CB electrons in Ba(ClO3)2·H2O (space group C2/c, monoclinic) was studied in r²SCAN + SOC, where its 300 K Seebeck coefficient when doped to 1e+18 carriers per cubic centimeter equals -708 μV/K, its 300 K Seebeck coefficient when doped to 1e+19 carriers per cubic centimeter equals -510 μV/K, its 300 K Seebeck coefficient when doped to 1e+20 carriers per cubic centimeter equals -312 μV/K and its 300 K Seebeck coefficient when doped to 1e+21 carriers per cubic centimeter equals -122 μV/K.